First-principles data

Q: What does DFT-r2SCAN give for wurtzite ZnO co-doped with Li (16.7% of cation sites) and Sc (16.7% of cation sites) (zero external stress, random alloy modelled by one Zn$_{32}$Li$_{8}$Sc$_{8}$O$_{48}$ SQS) (remark: not checked against measurements)?
A: The square of the thickness-mode electromechanical coupling factor k$_{t}$ is 25.8 %.

Task: estimate the DFT-PBEsol result for w-AlN:In with In at 25% of cation sites (zero external stress, random alloy modelled by one Al$_{36}$In$_{12}$N$_{48}$ SQS) (remark: the same calculation in r2SCAN+rVV10 missed its lab check).
Answer: square of the thickness-mode electromechanical coupling factor k$_{t}$ 5.6 %

Task: estimate the DFT (LDA) result for wurtzite GaN co-doped with Zn (33.3% of cation sites) and Nb (16.7% of cation sites) (zero external stress, random alloy modelled by one Ga$_{24}$Zn$_{16}$Nb$_{8}$N$_{48}$ SQS) (remark: not checked against measurements).
Answer: square of the thickness-mode electromechanical coupling factor k$_{t}$ 7.6 %

Q: What does DFT-r2SCAN give for wurtzite Al0.67Sc0.33N with Zn on 2.08% of the cation sites and O on 2.08% of the anion sites (stress-free, one quasi-random Al31Sc16ZnN47O cell) (remark: the same calculation in r2SCAN+rVV10 missed its lab check)?
A: The square of the thickness-mode electromechanical coupling factor k$_{t}$ is 22.3 %.

Q: What does r2SCAN+rVV10 give for wurtzite Al0.75Sc0.25N with Y on 12.5% of the cation sites (stress-free, one quasi-random Al30Sc12Y6N48 cell) (remark: this method missed its lab check)?
A: The square of the thickness-mode electromechanical coupling factor k$_{t}$ is 20.4 %.

Task: estimate the DFT-r2SCAN result for wurtzite AlN with La on 25% of the cation sites, with the dopants filling whole columns along c (stress-free, Al36La12N48 cell) (remark: the same calculation in r2SCAN+rVV10 missed its lab check).
Answer: square of the thickness-mode electromechanical coupling factor k$_{t}$ 1.4 %

Task: estimate the DFT-PBEsol result for wurtzite AlN with In on 8.33% of the cation sites ((0001) film at -1% biaxial strain, one quasi-random Al44In4N48 cell) (remark: the same calculation in r2SCAN+rVV10 missed its lab check).
Answer: square of the thickness-mode electromechanical coupling factor k$_{t}$ 5.1 %

Task: estimate the DFT-PBEsol result for w-Al$_{0.67}$Sc$_{0.33}$N:Ga with Ga at 8.33% of cation sites ((0001) layer biaxially strained by -2%, one Al$_{28}$Sc$_{16}$Ga$_{4}$N$_{48}$ quasirandom cell, no configurational averaging) (remark: the same calculation in r2SCAN+rVV10 missed its lab check).
Answer: square of the thickness-mode electromechanical coupling factor k$_{t}$ 10.7 %